the GaIn4PSb4(010) surface in No. 8 (8.9 Å film) was studied in PBEsol, where its electron affinity (EA) equals 3.86 eV. Within r2SCAN, a neutral H interstitial in Ga2AlN3 in P-4m2 (48-atom cell) is found to have a max. displacement of host atoms of 0.206 Å. Within r2SCAN, a neutral N interstitial in AlIn3Sc4N8 in No. 6 (32-atom cell) is found to have a max. displacement of host atoms of 0.438 Å. Within r2SCAN, the neutral Al vacancy in AlAg3Au4 in No. 123 (32-atom cell, from the pure elements) is found to have a defect formation enthalpy ΔH_f of 0.40 eV. Within PBEsol, HgNaSe in No. 12 (remark: doubtful: it relaxed to a cell whose proportions differ from the given one's by over 8%) is found to have a conduction-band effective mass of 0.22 m_e. Within PBEsol, a neutral Nb-on-Ni antisite (site 1 of 2) in NbNi2 in P63/mmc (36-atom cell, Ni-rich) is found to have a defect formation enthalpy ΔH_f of 1.05 eV. Mg5RhAg in P4/mmm was studied in r2SCAN, where its DOS within ~0.4 eV of E_F equals 0.384 states/eV per atom. Within r2SCAN, the neutral Cs vacancy (8-fold site) in NbCs3O8 in No. 121 (24-atom cell) is found to have an average outward movement of the atoms coordinating the defect site of 0.048 Å and a max. displacement of host atoms of 0.148 Å. Within r2SCAN, Zn13Al2Cd9O24 in No. 157 (middle pair) (remark: doubtful: the moment doesn't fit the electron count, so bands are partly filled on this k-mesh) is found to have a total spin magnetic moment of the cell of 0.855 μB and a largest local spin magnetic moment μ_spin of 0.029 μB. Within LDA, Ge5Te6 in No. 12 is found to have a DOS within ~0.4 eV of E_F of 0.525 states/eV per atom. Within HSE06, a neutral Mg interstitial in Mg4As3 in No. 220 (56-atom cell, Mg-rich) (remark: doubtful: it includes the strain energy of another functional's geometry) is found to have a defect formation enthalpy ΔH_f of -0.70 eV. Within HISS, SrMg2Pt in R3m is found to have a DOS within ~0.2 eV of E_F of 0.459 states/eV per atom and an average v_F of 7.349 10⁵ m/s.